At the r2SCAN+U level, Sr$_2$MnTeO$_6$ (C2/m) shows a largest atom-resolved magnetic moment of 4.18 μB, a μ_0M_s of 0.00 T and an energetic preference for ferromagnetism over the lowest-lying alternative ordering of -31 meV per magnetic atom.
According to DFT (r2SCAN), antiperovskite Mn$_3$RhN (Pm$\bar{3}$m) has a largest atom-resolved magnetic moment of 3.17 μB, a μ_0M_s of 0.00 T, a Fermi-level spin polarization magnitude of 0.0 % and an energetic preference for ferromagnetism over the lowest-lying alternative ordering of -193 meV per magnetic atom.